{"compound": "tetragonal SrTiO3", "space_group": "I4/mcm, no. 140", "system": "vanadium substitutional on Sr, 1 in every 8 substituted", "method": "DFT-HSE06", "remark": "doubtful: it includes the strain energy of another functional's geometry", "substitution energy [eV]": 4.05}
{"compound": "C40 MoSi2", "system": "Gd_{Mo}, 1 in every 9 substituted", "method": "PET-OMat-S (machine-learned potential)", "substitution energy [eV]": 2.08}
{"compound": "Nb4Rh5As5", "space_group": "I-4, no. 82", "system": "Sb_{As} (8-fold site), 1 in every 15 substituted", "method": "r2SCAN+D3(BJ)-ATM", "substitution energy [eV]": 0.16}
{"compound": "TaWGe", "space_group": "P31m", "system": "Hf substituting for Ta, 1 in 9", "method": "optPBE-vdW", "remark": "doubtful: it includes the strain energy of another functional's geometry", "substitution energy [eV]": -0.69}
{"compound": "Ga5Al3As7Sb", "space_group": "Pm, no. 6", "system": "Be_{Al} (site 1 of 3), 1 in every 6 substituted", "method": "DFT-PBEsol", "substitution energy [eV]": 0.83}
{"compound": "Ti4MnSe8", "space_group": "R-3m, no. 166", "system": "Pb_{Ti} (site 2 of 2), 1 in every 16 substituted", "method": "DFT-r2SCAN", "remark": "doubtful", "substitution energy [eV]": 3.17}
{"compound": "Sc2ZrGa2", "space_group": "P4/mbm, no. 127", "system": "Zn_{Ga}, 1 in every 12 substituted", "method": "DFT-HSE06", "substitution energy [eV]": 0.77}
{"compound": "Ba4B2N4O", "space_group": "Cmce, no. 64", "system": "Ga_{B}, 1 in every 8 substituted", "method": "DFT-r2SCAN", "substitution energy [eV]": 3.85}
{"compound": "VIr2Co", "space_group": "P4/mmm, no. 123", "system": "Ti_{V}, 1 in every 8 substituted", "method": "DFT-HSE06", "remark": "doubtful: it includes the strain energy of another functional's geometry", "substitution energy [eV]": -1.13}
{"compound": "Ag2ZnSiS4", "space_group": "Pc, no. 7", "system": "Cu_{Zn}, 1 in every 4 substituted", "method": "DFT-r2SCAN", "substitution energy [eV]": 1.67}
{"compound": "Ga5Al2As7", "space_group": "Imm2, no. 44", "system": "Si_{Ga} (site 3 of 3), 1 in every 10 substituted", "method": "BEEF-vdW", "remark": "doubtful: it includes the strain energy of another functional's geometry", "substitution energy [eV]": 1.40}
{"compound": "Cu2ZnSnS4", "space_group": "I-42m", "system": "Mo substituting for Zn, 1 in 5", "method": "DFT-PBEsol", "substitution energy [eV]": 2.06}
{"compound": "Ba2PdAu3Zn4", "space_group": "P-4m2, no. 115", "system": "Hg_{Au} (4-fold site), 1 in every 12 substituted", "method": "DFT (LDA)", "remark": "doubtful: it includes the strain energy of another functional's geometry", "substitution energy [eV]": 0.49}
{"compound": "PtOF2", "system": "Se_{F} (2-fold site) in a sheet, 1 in every 16 substituted", "method": "SOGGA", "remark": "doubtful: it includes the strain energy of another functional's geometry", "substitution energy [eV]": 1.68}
{"compound": "GaAl3N4", "space_group": "P2_1, no. 4", "system": "In_{Ga}, 1 in every 4 substituted", "method": "DFT-HSE06", "remark": "doubtful: it includes the strain energy of another functional's geometry", "substitution energy [eV]": 1.68}
{"compound": "Cd2ZnSe3", "space_group": "Imm2, no. 44", "system": "Ga_{Cd}, 1 in every 10 substituted", "method": "DFT-HSE06", "remark": "doubtful: it includes the strain energy of another functional's geometry", "substitution energy [eV]": 1.29}